DFT results

Zr2Se3 [R-3] / r2SCAN / calculated band gap E_g: 0.00 eV
orthorhombic PtIr7 [Fmm2], -1.5% uniaxial strain along [001] / PET-OMAD-S (machine-learned potential) / volume per atom: 14.1 Å³ per atom
cubic TaSr6S8 [Fm-3m] / LDA / E_form: -2.19 eV atom⁻¹
Xe [Im-3m] / DD-r2SCANH (remark: doubtful: the result may owe much to the strain of another method's geometry) / median photon energy hν for optical transitions: 13.96 eV
rhombohedral TaCr3Ag2S8 [R-3m], spins up-up-down / PBEsol / highest spin magnetic moment among all atomic sites: 2.725 Bohr magnetons / energy relative to the ferromagnetically initialized state: 23.96 meV per Cr atom / density of states within about 0.4 eV of the Fermi energy: 0.225 states/eV per atom / spin polarization P close to the Fermi level: 16.65 %
tetragonal PtZrO4 [I41md] / LDA (remark: doubtful: it includes the strain energy of another functional's geometry) / E_form: -2.27 eV atom⁻¹
trigonal VHf3S4Se4 [P-3m1] / r2SCAN+D3(BJ) / calculated density: 6.322 g/cc / average nearest-neighbor distance: 2.560 Å / cell length a: 3.610 Å / cell parameter along the c axis: 23.98 Å / V-site bond length averaged over the 6 nearest neighbours: 2.540 Å
monoclinic PtHfTe4 [P2/m], on the lattice of TiPtTe4 / rev-vdW-DF2 / density of states within about 0.2 eV of the Fermi energy: 0.403 states/eV per atom
orthorhombic carbon diselenide [Pnma] / HSE06+D3 / calculated min. direct gap: 3.434 eV / orientationally averaged effective hole mass (harmonic average): 1.585 mₑ
triclinic C16H4F6P2O2 [P-1] / r2SCAN+rVV10 / electron effective mass: 3.20 mₑ
tetragonal CaK2Br4 [I4/mmm], on the lattice of Rb2CaBr4 / LDA+SOC / calculated band gap E_g: 3.47 eV
trigonal NbTaSi3C5 [P3m1], +2% uniaxial strain along [1-100] / r2SCAN / volume per atom: 12.1 Å³ per atom
tetragonal Cu8Au [I4/mmm] / r2SCAN / cell length a: 7.748 Å / cell parameter along the c axis: 3.646 Å / calculated density: 10.70 g/cc / average nearest-neighbor distance: 2.505 Å
monoclinic Cu5Ag3 [P2/m], +3% biaxial strain in the (001) plane, other dimensions held / PET-OMat-S (machine-learned potential) / strain energy: 17.42 meV per atom / mean in-plane stress (negative in compression): 6.058 GPa
monoclinic Pd2TiZrSi4 [Pm] / WC / volume per atom: 15.4 Å³ per atom
rhombohedral Al4Sc2InN7 [R3m], +2% biaxial strain in the (0001) plane / PBEsol / electron effective mass: 0.33 mₑ
Mg2CdO3 [P2/m] / r2SCAN-L / lowest photon energy hν with α ≥ 10 μm⁻¹: 3.615 eV / optical reflectivity at a wavelength of 589 nm: 11.67 % / n(589 nm): 2.038 / extinction coefficient κ (λ = 589 nm): 0.001 / n(193 nm): 1.927 / extinction coefficient κ (λ = 193 nm): 0.713
tetragonal K4Cd4As2BiSb [I4mm], on the lattice of K4Mg4As2BiSb / PBEsol (remark: doubtful: the gap is so narrow that the bands may be crossed or inverted) / calculated band gap E_g: 0.06 eV
Dy2RePt3Si4 [P-4m2] / PBEsol / volume per atom: 16.9 Å³ per atom
TaMo3Se8 [Imm2] / vdW-DF2 (remark: doubtful: it includes the strain energy of another functional's geometry) / E_form: -0.47 eV atom⁻¹
tetragonal indium [I4/mmm], +3% uniaxial strain along [001], other dimensions held / TM / density of states within about 0.2 eV of the Fermi energy: 0.417 states/eV per atom / mean magnitude of the group velocity on the Fermi surface: 16.00 10⁵ m/s
NbTa7 [P4/mmm] / MACE-MPA-0 (machine-learned potential) / B_0: 196 GPa
trigonal Sn6Au3Pd [P3m1] / PBEsol+DMFT / calculated band gap E_g: 0.00 eV
Li2CsICl2 [I-42m] / DD-PBE0 / calculated min. direct gap: 7.155 eV
Sc2Ag2Cu2InGa [P-4m2] / r2SCAN+SOC / volume per atom: 16.9 Å³ per atom
tetragonal Cu4P2BrCl [I-4] / PBEsol / density of states within about 0.2 eV of the Fermi energy: 0.405 states/eV per atom
cubic AlFe4Co8Si3 [Pm-3m], -1.5% biaxial strain in the (001) plane / PBEsol / calculated band gap E_g: 0.00 eV
rhombohedral Al2ScYN4 [R3m] / HSE06 / calculated band gap E_g: 1.20 eV
trigonal Sc2Sn2Te5 [P-3m1] / LDA / calculated band gap E_g: 0.16 eV
trigonal diiron silicide [P-3m1], no spin / r2SCAN / density of states within about 0.4 eV of the Fermi energy: 1.099 states/eV per atom
C7H8Te [P21] / HSE06+D3(BJ) (remark: doubtful) / electron effective mass: 2.29 mₑ
monoclinic ordered Zr0.5Ti0.5S2 [P2/m], +1.5% biaxial strain in the (100) plane / rev-vdW-DF2 / volume per atom: 21.2 Å³ per atom